According to HSE06 (relaxed in HSE06), one Cl atom replacing one O atom in a-InGaZnO4 at a reduced density of 5.24 g/cm³ (in place of an O atom that had two Ga neighbors at 1.81 and 1.86 Å and one Zn neighbor at 2.00 Å) (remark: a learned potential made the glass; not checked against measurements; one site in one model; a lower form exists) has a Fermi level, counted upwards from the conduction band minimum, at which the ion takes two electrons and parts into a neutral O vacancy and a distant ion (charge +1) of 0.40 eV.

According to r²SCAN+rVV10, a free-standing (0001) film of 6 cation layers cut from wurtzite (P63mc) GaN (2×2 cell, with 1 × (F⁻ added on the positive face and H⁺ added on the negative face) per 35 Å² cell) (remark: not checked against measurements; the relaxation didn't fully converge; without spin, though a triplet is lower in r2SCAN+rVV10; includes the effect of the field from its faces' net charge; it may have no barrier to the lower form; only metastable) has an excess stress per surface in the direction of the 6.37 Å cell edge (positive values tensile) of -2.52 N/m, an excess stress per surface transverse to the 6.37 Å cell edge (positive values tensile) of -2.58 N/m and a magnitude of the excess stress σ_xy per face (x along the 6.37 Å cell edge) of 0.05 N/m.

At the HSE06 level, the titanium-lutetium pair (TiHf–LuHf) in monoclinic HfO2 in P21/c (charge +1, spin 1, about C1 symmetry, nucleus: O with 2 Hf at 2.00 to 2.13 Å and 1 Lu at 2.14 Å, 5.24 Å from the atom with the most spin) shows an integrated p spin density inside the atomic PAW sphere of 0.043 electrons.

At the HSE06 (partly with r²SCAN force constants) + T-matrix and Boltzmann transport level, zinc-site arsenic (AsZn) in sphalerite ZnTe (q = +1, defect density 1×10²⁰ cm⁻³, without phonon-carrier scattering) (remark: the same calculation in r2SCAN missed its lab check on dopants that give free carriers; from a small supercell, whose images affect the defect strongly) shows a κ_L (300 K, defect mass perturbation only) of 17.9 W/(m·K).

At the r2SCAN level, an O atom (bonded to 2 In and 2 Zn; 3.03 Å from the defect) at an O vacancy (charge +2; the missing O was bonded to 4 Zn; nearest metals Zn at 2.2 Å, Zn at 2.2 Å, Zn at 2.3 Å, Zn at 2.6 Å and In at 2.9 Å) in amorphous indium zinc oxide with an atomic In:Zn ratio of 1:5 (remark: such values missed their lab check; a learned potential made the glass) shows a C_Q(¹⁷O) of -1.34 MHz and an EFG asymmetry parameter η of 0.82.

At the r2SCAN level, the hydrogen-vacancy pair (H_i–V_O) in α-quartz GeO2 (charge state -1, C2 symmetry) (remark: the structure may be metastable in r2SCAN) shows a hydrogen–oxygen bond distance in the defect center of 0.968 Å, a d(H···O) from the defect H to the closest acceptor it faces of 2.07 Å and a net μ_spin of 0 μ_B.

At the ωB97M-V/SMD//B3LYP-D4 level, the second transition state in the aqueous oxidation of the Si-Si bond of SiH(SiH3)(OH)-SiH3 (a cluster model of silicon) by H2O2 with F⁻ (3 further explicit waters, etchant at 1 mol/L, its parts already together, multistep oxidation; at this point: Si-O forms, Si-Si breaks, O-O breaks and H transfer) shows a Si-Si WBO (bond to leaving group) of 0.66, an IAO atomic charge at the Si centre of 0.90 e and a charge of the departing Si atom in the intrinsic atomic orbital basis of 0.26 e.

According to r2SCAN, cleavage fracture along a (10-10) sheet of O_i defects in hexagonal N1 Ta1 in P-6m2 (WC-type lattice, O density 2.95 nm⁻² or 1 in 4 primitive plane cells, charge-neutral cell, cut between atomic layers 1.70 Å apart, exposing N on one side and Ta on the other) (remark: r2SCAN probably overstates the clean faces' magnetism) has an energy per unit area to pull the two halves far apart without relaxation of 5.591 J/m2.